LaY5Al4 (P4/mmm), (110) surface, 10.0 Å film by r2SCAN+SOC (remark: doubtful: it includes the strain energy of another functional's geometry) -> E$_{surf}$ 1.06 J m⁻²